Computed values

According to r²SCAN with HSE06's shift, a-Si49C33N18 (2.359 g/cc) (remark: a learned potential made the glass; this method failed a lab check: refractive index) has a RI at 633 nm of 2.574.